At the r2SCAN level, a Zn atom (bonded to 4 O; 3.36 Å from the defect) at an O vacancy holding one H (charge -1; as H on metal; the missing O was bonded to 1 In, 1 Ga and 1 Zn; nearest metals Zn at 1.5 Å, Ga at 1.9 Å, In at 2.2 Å, Zn at 2.7 Å and In at 3.1 Å) in underdense amorphous InGaZnO₄ of density 5.24 g/cm³ (remark: such values missed their lab check; a learned potential made the glass; metals trap two of the electrons, and in HSE06 such forms are almost never as stable as charge +1; the sign means little, as η is near 1) shows a zinc-67 quadrupolar coupling C_Q of 17.2 MHz and a ηQ of 0.98.